Relaxed structures from a DFT study of AlH(CH3)2 adsorbed on Al-terminated Al3Ti(110) precovered with 3.6 CH3CH(CH3)O per nm²

They can include metastable forms and reference structures, such as a clean host or a free molecule. Learned potentials proposed many of the starting structures, and made any amorphous part.

A slab (Al67C17H42O5Ti18), relaxed in rev-vdW-DF2 with the first 48 atoms held:
149
Lattice="10.842 0 0 -2.7105 12.9145 0 0 0 30" pbc="T T F"
Al 1.355 2.152 6
Al 4.066 2.152 6
Al 6.776 2.152 6
Al 9.487 2.152 6
Al -1.355 6.457 6
Al 1.355 6.457 6
Al 4.066 6.457 6
Al 6.776 6.457 6
Al -1.355 10.762 6
Al 1.355 10.762 6
Al 4.066 10.762 6
Al 6.776 10.762 6
Al 0 0 7.355
Ti 2.711 0 7.355
Al 5.421 0 7.355
Ti 8.132 0 7.355
Ti 0 4.305 7.355
Al 2.71 4.305 7.355
Ti 5.421 4.305 7.355
Al 8.132 4.305 7.355
Al 0 8.61 7.355
Ti 2.711 8.61 7.355
Al 5.421 8.61 7.355
Ti 8.131 8.61 7.355
Al 1.355 2.152 8.71
Al 4.066 2.152 8.71
Al 6.776 2.152 8.71
Al 9.487 2.152 8.71
Al -1.355 6.457 8.71
Al 1.355 6.457 8.71
Al 4.066 6.457 8.71
Al 6.776 6.457 8.71
Al -1.355 10.762 8.71
Al 1.355 10.762 8.71
Al 4.066 10.762 8.71
Al 6.776 10.762 8.71
Ti 0 0 10.066
Al 2.711 0 10.066
Ti 5.421 0 10.066
Al 8.132 0 10.066
Al 0 4.305 10.066
Ti 2.71 4.305 10.066
Al 5.421 4.305 10.066
Ti 8.132 4.305 10.066
Ti 0 8.61 10.066
Al 2.711 8.61 10.066
Ti 5.421 8.61 10.066
Al 8.131 8.61 10.066
Al 4.054 2.15 11.403
Al 1.368 2.152 11.43
Al 6.776 2.165 11.411
Al 9.487 2.165 11.413
Al -1.341 6.468 11.423
Al 1.351 6.468 11.423
Al 4.072 6.473 11.428
Al 6.77 6.476 11.413
Al -1.363 10.769 11.385
Al 1.349 10.768 11.416
Al 6.801 10.775 11.393
Al 4.062 10.775 11.454
Ti 0.001 4.293 12.715
Ti 5.416 4.315 12.7
Ti 2.717 8.629 12.742
Ti 8.14 8.597 12.693
Ti 5.423 12.906 12.712
Ti -0.001 12.901 12.805
Al 10.825 0.016 12.899
Al 8.13 4.338 12.923
Al 0.003 8.64 12.915
Al 5.432 8.658 12.91
Al 2.709 4.354 12.958
Al 2.725 12.913 12.982
Al 4.166 2.243 14.003
Al 1.242 2.232 14.071
Al 6.752 2.22 14.085
Al 9.473 2.167 14.111
Al 4.056 6.54 14.137
Al 9.455 6.501 14.119
Al 1.415 6.584 14.102
Al 6.816 6.55 14.097
Al -1.353 10.784 14.055
Al 6.735 10.822 14.079
Al 1.357 10.758 14.191
Al 4.098 10.827 14.155
O 2.731 1.568 15.044
O 8.088 2.203 15.439
O 0.032 6.361 15.397
O 5.46 6.512 15.441
O 8.111 10.672 15.396
H 1.248 10.582 15.959
H 9.349 4.287 16.231
H 7.429 8.871 16.154
H -1.29 12.456 16.187
H 3.83 0.348 16.266
H 0.979 4.737 16.258
H -0.93 8.806 16.261
C 2.979 1.034 16.399
H 6.133 4.782 16.353
H 9.739 0.351 16.494
H 7.285 0.591 16.462
C 7.971 9.756 16.535
H 3.612 4.969 16.59
C 0.264 5.524 16.577
H 3.393 8.14 16.631
Al 2.883 10.672 16.556
C 7.905 1.477 16.695
C 5.644 5.727 16.661
C 1.782 0.278 16.916
H 4.204 2.743 16.899
C -1.018 4.868 17.036
C -1.505 9.331 17.04
H 7.481 6.796 17.089
H 0.965 0.969 17.157
C 9.247 1.019 17.217
H 6.187 10.799 17.2
C 3.351 2.185 17.308
H 6.224 2.72 17.258
C 4.307 5.432 17.308
H 1.752 6.93 17.277
H 9.897 1.887 17.404
H 2.502 2.879 17.415
H 9.114 5.625 17.399
C 3.434 8.958 17.364
H -0.92 10.199 17.381
H 5.427 0.226 17.632
C 6.552 6.503 17.6
C 7.145 10.442 17.609
C 7.179 2.379 17.679
C 0.886 6.382 17.662
H 3.861 6.357 17.693
H 4.479 9.045 17.704
H -0.645 12.66 17.839
H 7.789 3.264 17.915
H -0.797 4.187 17.873
H 6.042 7.414 17.947
H -1.63 8.646 17.893
C 2.866 12.101 17.946
H 0.157 7.114 18.041
H 7.692 11.3 18.027
H 9.12 0.471 18.163
H 4.445 4.739 18.152
H 2.82 8.696 18.242
H 3.628 1.811 18.306
H 6.928 9.737 18.426
H 1.219 5.752 18.503
H 6.813 5.889 18.476
H 3.816 12.057 18.508
H 6.968 1.835 18.611
H 2.062 11.85 18.663

A slab (Al67C17H42O5Ti18), relaxed in rev-vdW-DF2 with the first 48 atoms held:
149
Lattice="10.842 0 0 -2.7105 12.9145 0 0 0 30" pbc="T T F"
Al 1.355 2.152 6
Al 4.066 2.152 6
Al 6.776 2.152 6
Al 9.487 2.152 6
Al -1.355 6.457 6
Al 1.355 6.457 6
Al 4.066 6.457 6
Al 6.776 6.457 6
Al -1.355 10.762 6
Al 1.355 10.762 6
Al 4.066 10.762 6
Al 6.776 10.762 6
Al 0 0 7.355
Ti 2.711 0 7.355
Al 5.421 0 7.355
Ti 8.132 0 7.355
Ti 0 4.305 7.355
Al 2.71 4.305 7.355
Ti 5.421 4.305 7.355
Al 8.132 4.305 7.355
Al 0 8.61 7.355
Ti 2.711 8.61 7.355
Al 5.421 8.61 7.355
Ti 8.131 8.61 7.355
Al 1.355 2.152 8.71
Al 4.066 2.152 8.71
Al 6.776 2.152 8.71
Al 9.487 2.152 8.71
Al -1.355 6.457 8.71
Al 1.355 6.457 8.71
Al 4.066 6.457 8.71
Al 6.776 6.457 8.71
Al -1.355 10.762 8.71
Al 1.355 10.762 8.71
Al 4.066 10.762 8.71
Al 6.776 10.762 8.71
Ti 0 0 10.066
Al 2.711 0 10.066
Ti 5.421 0 10.066
Al 8.132 0 10.066
Al 0 4.305 10.066
Ti 2.71 4.305 10.066
Al 5.421 4.305 10.066
Ti 8.132 4.305 10.066
Ti 0 8.61 10.066
Al 2.711 8.61 10.066
Ti 5.421 8.61 10.066
Al 8.131 8.61 10.066
Al 1.354 2.141 11.396
Al 6.761 2.147 11.428
Al 9.478 2.134 11.421
Al 4.081 2.152 11.401
Al -1.347 6.461 11.428
Al 1.344 6.463 11.427
Al 4.07 6.482 11.418
Al 6.773 6.474 11.419
Al -1.374 10.764 11.396
Al 4.066 10.765 11.412
Al 6.787 10.764 11.389
Al 1.349 10.766 11.463
Ti 2.699 -0.001 12.731
Ti -0.005 4.274 12.705
Ti 5.415 4.32 12.738
Ti 2.704 8.617 12.731
Ti 8.13 8.6 12.701
Al -0.002 0.007 12.797
Ti 5.414 12.883 12.765
Al -0.007 8.647 12.922
Al 5.424 8.645 12.886
Al 2.709 12.888 12.884
Al 2.687 4.335 13.047
Al 8.144 4.309 13.064
Al 3.964 2.069 14.008
Al 6.754 10.863 14.049
Al 1.348 2.125 14.089
Al 6.852 2.061 14.074
Al 9.49 2.101 14.14
Al 4.049 6.522 14.118
Al 6.778 6.483 14.124
Al 9.429 6.548 14.113
Al 1.398 6.566 14.106
Al -1.302 10.837 14.068
Al 4.07 10.704 14.182
Al 1.344 10.843 14.183
O 5.369 2.541 15.167
O -0.003 6.36 15.395
O 8.142 10.773 15.358
O 0.043 1.994 15.481
O 5.413 6.587 15.482
H 4.159 10.3 15.904
H 0.141 4.359 15.968
H 0.016 0.037 16.174
H 5.659 8.501 16.238
H 7.703 8.95 16.21
H 3.156 3.358 16.43
H 4.32 4.712 16.427
C 0.045 5.344 16.459
H -0.712 9.278 16.456
C 0.094 1.05 16.604
C 5.24 2.777 16.615
H 6.788 4.259 16.628
H 8.735 5.199 16.603
C 5.457 7.49 16.636
C 8.062 9.934 16.554
Al 2.67 10.943 16.572
H 2.266 0.99 16.651
H 2.17 5.599 16.718
H 3.309 7.775 16.672
H 6.642 0.33 16.805
H 7.375 2.603 16.945
C 4.095 3.731 16.867
H 8.807 1.099 16.992
H 7.535 7.024 17.043
H 6.101 10.755 17.036
H 5.017 1.797 17.061
C 6.556 3.31 17.132
C -1.402 9.778 17.155
C 1.421 1.189 17.33
C 9.602 5.395 17.252
C 1.255 5.609 17.325
C 4.129 7.502 17.352
H -0.982 10.763 17.413
C 9.75 1.325 17.509
C 7.071 10.561 17.52
C 3.452 12.524 17.484
C 6.57 7.043 17.563
H 1.391 8.826 17.581
H 9.485 6.381 17.726
H 1.53 2.199 17.756
H 9.746 2.38 17.823
H 3.916 6.523 17.804
H 1.173 6.588 17.822
C 1.819 9.773 17.938
H 7.465 11.512 17.903
H 3.943 3.849 17.953
H 9.613 4.63 18.044
H 6.362 6.035 17.951
H 5.445 0.14 18.13
H 1.347 4.829 18.096
H -1.451 9.174 18.074
H 4.242 12.128 18.149
H 1.473 0.46 18.154
H 6.501 3.485 18.218
H 4.158 8.249 18.157
H 9.791 0.7 18.413
H 6.652 7.726 18.422
H 6.9 9.897 18.38
H 1.008 10.356 18.403
H 2.544 9.551 18.738

A slab (Al67C17H42O5Ti18), relaxed in rev-vdW-DF2 with the first 48 atoms held:
149
Lattice="10.842 0 0 -2.7105 12.9145 0 0 0 30" pbc="T T F"
Al 1.355 2.152 6
Al 4.066 2.152 6
Al 6.776 2.152 6
Al 9.487 2.152 6
Al -1.355 6.457 6
Al 1.355 6.457 6
Al 4.066 6.457 6
Al 6.776 6.457 6
Al -1.355 10.762 6
Al 1.355 10.762 6
Al 4.066 10.762 6
Al 6.776 10.762 6
Al 0 0 7.355
Ti 2.711 0 7.355
Al 5.421 0 7.355
Ti 8.132 0 7.355
Ti 0 4.305 7.355
Al 2.71 4.305 7.355
Ti 5.421 4.305 7.355
Al 8.132 4.305 7.355
Al 0 8.61 7.355
Ti 2.711 8.61 7.355
Al 5.421 8.61 7.355
Ti 8.131 8.61 7.355
Al 1.355 2.152 8.71
Al 4.066 2.152 8.71
Al 6.776 2.152 8.71
Al 9.487 2.152 8.71
Al -1.355 6.457 8.71
Al 1.355 6.457 8.71
Al 4.066 6.457 8.71
Al 6.776 6.457 8.71
Al -1.355 10.762 8.71
Al 1.355 10.762 8.71
Al 4.066 10.762 8.71
Al 6.776 10.762 8.71
Ti 0 0 10.066
Al 2.711 0 10.066
Ti 5.421 0 10.066
Al 8.132 0 10.066
Al 0 4.305 10.066
Ti 2.71 4.305 10.066
Al 5.421 4.305 10.066
Ti 8.132 4.305 10.066
Ti 0 8.61 10.066
Al 2.711 8.61 10.066
Ti 5.421 8.61 10.066
Al 8.131 8.61 10.066
Al 4.077 2.143 11.447
Al 1.347 2.157 11.368
Al 6.787 2.164 11.372
Al 9.475 2.17 11.39
Al 1.372 6.431 11.42
Al 4.072 6.432 11.414
Al -1.351 6.469 11.413
Al 6.789 6.462 11.424
Al 4.046 10.743 11.443
Al -1.371 10.767 11.399
Al 6.738 10.757 11.404
Al 1.362 10.751 11.492
Ti 8.119 0.034 12.698
Ti 2.652 0.057 12.74
Ti 0.013 4.291 12.731
Ti 5.444 4.286 12.746
Ti 8.134 8.629 12.71
Al 8.153 4.349 12.8
Ti 2.712 8.554 12.759
Al 2.735 4.205 12.866
Al 5.43 8.605 12.942
Al 8.074 12.891 12.941
Al 5.423 0.004 12.954
Al 0.003 8.631 13.038
Al 1.308 2.167 13.975
Al -1.398 10.737 14.012
Al 6.839 2.242 14.067
Al 9.525 2.154 14.058
Al -1.279 6.356 14.08
Al 1.355 6.399 14.109
Al 4.067 6.374 14.118
Al 6.731 6.37 14.11
Al 6.829 10.74 14.088
Al 4.083 10.737 14.157
Al 1.246 10.94 14.241
Al 4.114 2.157 14.289
O 2.636 10.014 15.152
O 8.249 2.391 15.433
O 8.168 6.591 15.373
O 5.465 10.937 15.427
Al -0.103 12.89 15.436
O 2.689 6.108 15.463
H 1.223 11.848 15.816
H 2.893 4.102 15.905
H 8.746 8.473 16.034
H 8.974 4.23 16.06
H 6.298 8.292 16.225
C 4.209 2.014 16.346
H 0.922 8.256 16.273
H 7.582 0.559 16.428
C 8.519 3.333 16.523
H 6.538 4.174 16.467
H 0.583 4.798 16.509
C 2.735 5.04 16.465
C 8.302 7.556 16.471
H 7.268 12.646 16.49
H 4.864 2.853 16.607
H 4.536 9.016 16.615
C 2.488 9.71 16.596
H 3.52 12.334 16.61
H 4.707 1.104 16.723
H 3.315 7.737 16.654
H 0.307 9.881 16.69
C 5.502 11.441 16.805
H 3.279 2.153 16.918
H 4.83 5.436 16.852
C 1.107 9.152 16.886
H -0.415 2.394 16.96
C 6.934 7.884 17.024
C 3.561 8.737 17.021
H 7.605 10.977 17.02
C 4.525 12.589 16.977
H -0.641 6.715 17.069
H 2.598 10.675 17.116
C 6.922 11.831 17.145
C 7.222 3.717 17.198
C 1.418 4.958 17.208
C -0.836 12.904 17.289
C 3.899 5.273 17.415
H 6.449 6.989 17.445
H 1.087 0.735 17.475
C 9.508 2.696 17.485
C 9.24 6.99 17.519
H 5.198 10.602 17.45
H 6.739 2.834 17.643
H -1.239 11.914 17.551
H 1.242 5.878 17.788
H 7.018 8.641 17.82
H 1.444 4.109 17.909
H 1.056 8.865 17.949
H 2.708 0.197 17.979
H 9.069 1.81 17.966
H 7.406 4.447 18.001
H 8.809 6.098 17.997
H 4.438 12.846 18.046
H 4.037 4.392 18.057
H 3.719 6.145 18.06
H 3.629 8.709 18.121
H 6.988 12.173 18.189
H 9.786 3.417 18.27
H -1.412 7.745 18.298

A slab (Al67C17H42O5Ti18), relaxed in rev-vdW-DF2 with the first 48 atoms held:
149
Lattice="10.842 0 0 -2.7105 12.9145 0 0 0 30" pbc="T T F"
Al 1.355 2.152 6
Al 4.066 2.152 6
Al 6.776 2.152 6
Al 9.487 2.152 6
Al -1.355 6.457 6
Al 1.355 6.457 6
Al 4.066 6.457 6
Al 6.776 6.457 6
Al -1.355 10.762 6
Al 1.355 10.762 6
Al 4.066 10.762 6
Al 6.776 10.762 6
Al 0 0 7.355
Ti 2.711 0 7.355
Al 5.421 0 7.355
Ti 8.132 0 7.355
Ti 0 4.305 7.355
Al 2.71 4.305 7.355
Ti 5.421 4.305 7.355
Al 8.132 4.305 7.355
Al 0 8.61 7.355
Ti 2.711 8.61 7.355
Al 5.421 8.61 7.355
Ti 8.131 8.61 7.355
Al 1.355 2.152 8.71
Al 4.066 2.152 8.71
Al 6.776 2.152 8.71
Al 9.487 2.152 8.71
Al -1.355 6.457 8.71
Al 1.355 6.457 8.71
Al 4.066 6.457 8.71
Al 6.776 6.457 8.71
Al -1.355 10.762 8.71
Al 1.355 10.762 8.71
Al 4.066 10.762 8.71
Al 6.776 10.762 8.71
Ti 0 0 10.066
Al 2.711 0 10.066
Ti 5.421 0 10.066
Al 8.132 0 10.066
Al 0 4.305 10.066
Ti 2.71 4.305 10.066
Al 5.421 4.305 10.066
Ti 8.132 4.305 10.066
Ti 0 8.61 10.066
Al 2.711 8.61 10.066
Ti 5.421 8.61 10.066
Al 8.131 8.61 10.066
Al 1.344 2.138 11.416
Al 9.512 2.145 11.399
Al 6.791 2.153 11.377
Al 4.072 6.438 11.43
Al 1.344 6.464 11.389
Al 6.801 6.461 11.402
Al 9.477 6.477 11.409
Al -1.347 10.765 11.448
Al 1.364 10.76 11.391
Al 4.035 10.76 11.429
Al 6.754 10.757 11.371
Al 4.061 2.148 11.461
Ti 0.008 4.332 12.717
Ti 5.449 4.278 12.725
Ti 8.124 8.663 12.745
Ti 2.718 0.01 12.768
Ti 8.122 0.003 12.754
Ti 2.712 8.553 12.782
Al 5.414 0.066 12.926
Al 2.715 4.286 12.929
Al 8.159 4.319 12.882
Al 8.14 12.851 12.887
Al 5.411 8.552 13.043
Al -0.011 8.652 12.999
Al 9.402 2.097 14.038
Al 6.762 2.185 14.002
Al 1.376 6.44 14.019
Al 6.766 10.754 13.994
Al 1.296 10.867 14.016
Al 1.414 2.039 14.076
Al -1.259 6.399 14.064
Al 6.746 6.388 14.056
Al 4.15 10.813 14.071
Al 4.092 6.307 14.224
Al 4.082 2.404 14.369
Al -1.365 10.785 14.352
O 2.692 10.427 15.215
O -0.052 2.223 15.285
O 8.175 6.752 15.26
H 4.052 5.696 15.887
H 8.776 8.54 16.145
O -1.292 10.642 16.127
H 5.647 0.566 16.209
H 6.356 8.545 16.2
O 3.988 2.803 16.295
C 8.28 7.609 16.463
H 0.859 8.91 16.485
H 7.283 12.079 16.493
H 3.252 0.905 16.583
H 2.451 8.086 16.57
C -0.104 2.357 16.742
H 1.451 3.86 16.721
H -0.207 4.502 16.668
H 6.989 4.487 16.748
C 2.558 10.243 16.67
H 8.906 1.185 16.898
H 8.663 2.957 16.863
H -1.149 12.562 16.879
C 6.886 7.941 16.954
C 1.855 8.93 16.954
H 4.561 9.503 16.983
H 1.923 11.08 17.009
H 0.551 1.563 17.144
C 3.942 1.584 17.121
C 0.433 3.723 17.109
Al 4.386 4.481 17.067
H -0.681 6.732 17.082
H 4.428 11.285 17.068
C 5.312 0.921 17.197
C 9.317 2.15 17.23
H 6.3 7.035 17.161
C -1.552 11.562 17.163
C 3.926 10.337 17.316
C 7.787 11.71 17.402
C 9.152 6.907 17.488
H 6.068 1.613 17.591
C 6.289 4.44 17.599
H 7.351 10.733 17.663
H 8.72 5.944 17.796
H 5.26 0.053 17.874
H 6.948 8.528 17.883
H 1.726 8.801 18.04
H 2.223 5.612 18.065
H 6.513 3.512 18.15
H 0.454 3.858 18.201
H 7.579 12.414 18.224
H 9.295 2.177 18.331
H 6.53 5.266 18.285
H 0.238 11.047 18.295
H -1.581 7.546 18.378
H 3.828 10.273 18.411
C -0.85 11.103 18.44
C 3.38 1.856 18.507
H 2.414 2.374 18.463
C 3.191 5.258 18.45
H -1.207 10.099 18.721
H 3.733 6.156 18.802
H 3.235 0.895 19.023
H 4.073 2.459 19.116
H 2.995 4.639 19.339
H -1.056 11.791 19.275

A slab (Al67C17H42O5Ti18), relaxed in rev-vdW-DF2 with the first 48 atoms held:
149
Lattice="10.842 0 0 -2.7105 12.9145 0 0 0 30" pbc="T T F"
Al 1.355 2.152 6
Al 4.066 2.152 6
Al 6.776 2.152 6
Al 9.487 2.152 6
Al -1.355 6.457 6
Al 1.355 6.457 6
Al 4.066 6.457 6
Al 6.776 6.457 6
Al -1.355 10.762 6
Al 1.355 10.762 6
Al 4.066 10.762 6
Al 6.776 10.762 6
Al 0 0 7.355
Ti 2.711 0 7.355
Al 5.421 0 7.355
Ti 8.132 0 7.355
Ti 0 4.305 7.355
Al 2.71 4.305 7.355
Ti 5.421 4.305 7.355
Al 8.132 4.305 7.355
Al 0 8.61 7.355
Ti 2.711 8.61 7.355
Al 5.421 8.61 7.355
Ti 8.131 8.61 7.355
Al 1.355 2.152 8.71
Al 4.066 2.152 8.71
Al 6.776 2.152 8.71
Al 9.487 2.152 8.71
Al -1.355 6.457 8.71
Al 1.355 6.457 8.71
Al 4.066 6.457 8.71
Al 6.776 6.457 8.71
Al -1.355 10.762 8.71
Al 1.355 10.762 8.71
Al 4.066 10.762 8.71
Al 6.776 10.762 8.71
Ti 0 0 10.066
Al 2.711 0 10.066
Ti 5.421 0 10.066
Al 8.132 0 10.066
Al 0 4.305 10.066
Ti 2.71 4.305 10.066
Al 5.421 4.305 10.066
Ti 8.132 4.305 10.066
Ti 0 8.61 10.066
Al 2.711 8.61 10.066
Ti 5.421 8.61 10.066
Al 8.131 8.61 10.066
Al 1.377 2.162 11.4
Al 4.054 2.158 11.395
Al 9.497 2.152 11.385
Al -1.355 6.463 11.41
Al 1.349 6.468 11.42
Al 4.072 6.467 11.438
Al 6.757 6.461 11.406
Al -1.37 10.775 11.35
Al 1.356 10.761 11.382
Al 4.071 10.77 11.435
Al 6.79 10.782 11.396
Al 6.771 2.152 11.47
Ti -0.018 4.276 12.71
Ti 8.128 8.622 12.694
Ti -0.004 12.884 12.685
Ti 8.152 0.01 12.761
Ti 5.412 4.27 12.774
Ti 2.706 8.654 12.818
Al 0.022 0.031 12.877
Al 2.69 4.346 12.929
Al -0.016 8.65 12.885
Al 5.433 8.678 12.921
Al 5.428 0.038 13.022
Al 8.123 4.28 13.035
Al 9.48 2.124 14.013
Al 6.857 6.535 14.019
Al -1.365 10.783 14
Al 1.284 2.238 14.065
Al 4.064 2.215 14.074
Al 1.347 6.513 14.107
Al 3.988 6.558 14.093
Al 9.455 6.555 14.077
Al 6.788 10.827 14.102
Al 1.277 10.863 14.07
Al 4.111 10.847 14.209
Al 6.782 2.16 14.417
O 5.457 6.129 15.209
O 2.655 2.054 15.376
O -0.036 6.457 15.428
O 8.209 10.7 15.396
Al 2.58 9.155 15.542
H 1.308 10.464 15.74
H 2.194 0.098 15.863
H -0.781 4.625 16.019
O 6.689 2.127 16.194
H 4.606 0.433 16.323
H 1.667 4.514 16.334
H 4.591 11.691 16.325
C 2.518 1.009 16.402
C 4.039 10.737 16.362
H 4.533 3.933 16.46
H 6.68 5.134 16.527
C -0.27 5.479 16.5
H 8.285 0.881 16.625
C 5.742 5.716 16.593
H -0.826 9.282 16.699
H 9.033 3.23 16.776
C -2.284 10.886 16.803
H -1.518 11.677 16.826
H 0.501 1.667 16.897
H 4.706 10.015 16.86
H 6.695 7.626 16.962
H 3.185 10.945 17.024
C 3.851 0.751 17.059
C 7.629 1.63 17.128
C 4.641 4.816 17.105
C 1.032 4.995 17.095
H 3.687 5.358 17.147
H 8.726 6.456 17.075
H 6.903 12.239 17.154
C 2.232 8.384 17.342
H 8.421 8.797 17.335
C -1.671 9.6 17.328
C 1.456 1.438 17.398
C 5.951 6.966 17.432
H 1.196 8.015 17.367
C -1.179 6.112 17.537
H 5.011 7.528 17.534
H 4.226 1.656 17.557
C 8.512 2.767 17.625
H 1.579 5.822 17.564
H 2.89 7.545 17.612
H 6.592 10.547 17.642
C 7.353 11.339 17.599
H 1.036 12.864 17.809
H 1.792 2.328 17.947
H 0.811 4.249 17.873
H 6.306 0.118 17.987
H -0.686 6.974 18.011
H 1.275 0.634 18.128
H 7.886 3.535 18.109
H 4.889 4.469 18.12
H 2.334 9.155 18.122
C 6.936 0.954 18.309
H 9.413 5.38 18.319
H 9.264 2.415 18.351
H 6.307 6.698 18.439
H -1.301 9.744 18.356
H 7.653 11.578 18.631
H 6.305 1.683 18.843
H 7.686 0.565 19.017

A slab (Al67C17H42O5Ti18), relaxed in rev-vdW-DF2 with the first 48 atoms held:
149
Lattice="10.842 0 0 -2.7105 12.9145 0 0 0 30" pbc="T T F"
Al 1.355 2.152 6
Al 4.066 2.152 6
Al 6.776 2.152 6
Al 9.487 2.152 6
Al -1.355 6.457 6
Al 1.355 6.457 6
Al 4.066 6.457 6
Al 6.776 6.457 6
Al -1.355 10.762 6
Al 1.355 10.762 6
Al 4.066 10.762 6
Al 6.776 10.762 6
Al 0 0 7.355
Ti 2.711 0 7.355
Al 5.421 0 7.355
Ti 8.132 0 7.355
Ti 0 4.305 7.355
Al 2.71 4.305 7.355
Ti 5.421 4.305 7.355
Al 8.132 4.305 7.355
Al 0 8.61 7.355
Ti 2.711 8.61 7.355
Al 5.421 8.61 7.355
Ti 8.131 8.61 7.355
Al 1.355 2.152 8.71
Al 4.066 2.152 8.71
Al 6.776 2.152 8.71
Al 9.487 2.152 8.71
Al -1.355 6.457 8.71
Al 1.355 6.457 8.71
Al 4.066 6.457 8.71
Al 6.776 6.457 8.71
Al -1.355 10.762 8.71
Al 1.355 10.762 8.71
Al 4.066 10.762 8.71
Al 6.776 10.762 8.71
Ti 0 0 10.066
Al 2.711 0 10.066
Ti 5.421 0 10.066
Al 8.132 0 10.066
Al 0 4.305 10.066
Ti 2.71 4.305 10.066
Al 5.421 4.305 10.066
Ti 8.132 4.305 10.066
Ti 0 8.61 10.066
Al 2.711 8.61 10.066
Ti 5.421 8.61 10.066
Al 8.131 8.61 10.066
Al 4.079 2.14 11.4
Al 6.765 2.144 11.407
Al 1.361 2.15 11.402
Al 9.48 2.153 11.409
Al 1.351 6.435 11.42
Al 4.065 6.437 11.409
Al 6.792 6.454 11.412
Al 9.473 6.453 11.427
Al -1.358 10.787 11.423
Al 1.365 10.762 11.425
Al 4.059 10.765 11.428
Al 6.782 10.79 11.422
Ti 5.415 4.302 12.699
Ti 2.71 8.582 12.715
Ti 8.134 8.638 12.744
Al 0 0.03 12.84
Ti 2.711 0.032 12.759
Ti 8.137 0.031 12.764
Ti 0 4.264 12.771
Al 2.715 12.91 12.825
Al 2.718 4.284 12.862
Al 8.119 4.289 12.882
Al 0.013 8.626 13.075
Al 5.411 8.641 13.07
Al 6.673 6.377 14.04
Al 1.352 2.126 14.057
Al 4.051 2.148 14.096
Al 6.787 2.146 14.115
Al 9.487 2.137 14.073
Al -1.266 6.378 14.076
Al 1.366 6.417 14.134
Al 4.06 6.452 14.107
Al -1.346 10.824 14.128
Al 6.784 10.816 14.133
Al 1.303 10.872 14.097
Al 4.13 10.877 14.105
O 8.103 6.731 15.221
O 2.716 10.645 15.376
O 5.407 2.075 15.45
O 2.735 6.221 15.496
O 8.147 11.004 15.49
H 2.67 8.634 15.929
H 10.717 0.094 16.031
H 3.378 4.322 16.021
H 5.25 0.155 16.241
H 0.882 4.422 16.279
C 2.703 9.618 16.43
C 2.909 5.197 16.517
C 8.111 12.028 16.539
C 5.364 1.19 16.619
H 4.865 9.565 16.61
H 7.531 1.072 16.741
C 7.992 6.837 16.675
H 8.981 8.758 16.695
H 0.55 9.716 16.651
H -0.571 12.161 16.657
H 5.977 11.824 16.809
H 3.232 1.52 16.88
H 7.265 4.8 16.853
H 6.998 7.286 16.864
H -0.77 7.367 16.972
C 1.559 4.775 17.073
H 9.027 4.973 17.059
H 4.803 6.035 17.151
C 9.069 7.777 17.184
C 3.978 9.728 17.243
C 8.054 5.442 17.277
C 1.456 9.797 17.273
C -1.434 12.003 17.324
C 6.67 1.32 17.381
C 6.896 11.776 17.411
C 4.163 1.567 17.468
H 1.081 5.608 17.616
C 3.839 5.735 17.592
H 4.056 10.722 17.712
H 6.797 2.35 17.752
H 1.743 3.916 17.751
H 1.455 10.782 17.767
H -1.312 11.04 17.845
H 10.336 2.304 17.899
H 4.28 2.588 17.865
H 6.961 10.782 17.882
H 1.407 9.015 18.047
H 3.985 8.966 18.038
H 3.388 6.611 18.083
H -1.435 12.808 18.075
H 6.679 0.638 18.246
H 6.826 12.54 18.2
H 4.061 0.878 18.321
H 8.977 7.912 18.274
H 4.032 4.968 18.358
H 7.922 5.486 18.37
C 10.08 2.569 18.94
H 9.071 3.008 18.922
H 10.022 1.621 19.5
Al 0.588 3.755 19.736
H -0.607 6.057 19.718
H 2.024 3.137 20.098
C 0.162 5.576 20.341
H 1.048 6.23 20.357
H -0.232 5.555 21.372
